HSE03 gives Ni2Ga2Sn (P-3m1) (-1.5% biaxial strain in the (0001) plane) a near-Fermi-level density of states (DOS, window half-width ≈ 0.2 eV) of 0.198 states/eV per atom and a direction-averaged in-plane stress σ_ip (positive for tension) of -3.495 GPa.
MS-PBEl gives HfWTi2Si4 (#25) a near-Fermi-level density of states (DOS, window half-width ≈ 0.2 eV) of 0.513 states/eV per atom.